SevenNet-0 (machine-learned potential) gives orthorhombic ErHf2Zr (Pmm2) (remark: without LO-TO splitting) a highest zone-center phonon of 113 cm⁻¹.

PBEsol predicts that tetragonal LuNi2Si2 (I4/mmm) (biaxial ε_∥ = -1%, (001) plane) (remark: without LO-TO splitting) has a highest zone-center phonon of 437 cm⁻¹.

PET-MAD-S 1.6 (machine-learned potential) predicts that cubic NaAgO (F-43m) (biaxial ε_∥ = +2%, (001) plane) (remark: without LO-TO splitting) has a highest zone-center phonon of 240 cm⁻¹.

MACE-MPA-0 (machine-learned potential) predicts that monoclinic Hf5InN6 (C2/m) (remark: without LO-TO splitting) has a highest zone-center phonon of 404 cm⁻¹.